Cl-passivated Si(100)-2×1 surface (one Cl per dimer atom) relative to amorphous SiO2 with 4.1 OH groups per nm², initial uptake of SnCl4 with no inhibitor, 10 Pa precursor partial pressure by transition-state theory on rev-vdW-DF2//r2SCAN+rVV10 (no better than guessing on published processes) (remark: this method missed its lab check on sticking probabilities; first steps on ideal surfaces, not a film's selectivity; one patch of a glass that a learned potential made; the limits are for a further step that takes 1 s or no time; the slab has a lower form; this approach missed its lab check on selectivity; uptake on Cl-terminated Si is rough; uptake on SiO2 may be too low) => lower bound on log10 of the ratio of the uptake rate on Cl-terminated Si to that on SiO2 at 250 °C -22.5, lower bound on log10 of the ratio of the uptake rate on Cl-terminated Si to that on SiO2 at 400 °C -20.2, lower bound on log10 of the ratio of the uptake rate on Cl-terminated Si to that on SiO2 at 550 °C -18.7, upper limit of the log10 uptake rate ratio, Cl-terminated Si vs. SiO2, at 250 °C -13.1, upper limit of the log10 uptake rate ratio, Cl-terminated Si vs. SiO2, at 400 °C -9.9, upper limit of the log10 uptake rate ratio, Cl-terminated Si vs. SiO2, at 550 °C -7.9